PW91 predicts that AgCu2Ga in F-43m (on the lattice of AgCu2Al) has a density of states within about 0.2 eV of the Fermi level of 0.266 states/eV per atom and a mean Fermi velocity of 12.12 10⁵ m/s. DFT-PBE predicts that LaLiTi<sub>2</sub>O<sub>6</sub> in P4/mmm has a volume of 11.8 Å³ per atom.